[ωB97X-D3(BJ)] MoH(O)₂I + SiH₄ → MoH₂(O)₂ + SiH₃I (gas-phase ligand exchange): r(Mo–H) for the bond formed in the first product = 1.72 angstrom, Mayer bond index for the Mo-H bond formed in the first product = 0.94, net atomic charge of Mo in the first product by Hirshfeld partitioning = 0.86 e, Si-I bond length in the second product (bond formed by the reaction) = 2.42 angstrom, Si–I Mayer bond order in the second product (new bond) = 1.14, net charge on Si in the second product from Hirshfeld population analysis = 0.28 e